## ZrCuGe (space group Pnma), Sc(Zr) center, sublattice concentration 1/8
MACE-MPA-0 (machine-learned potential) results
substitution energy: -0.1 eV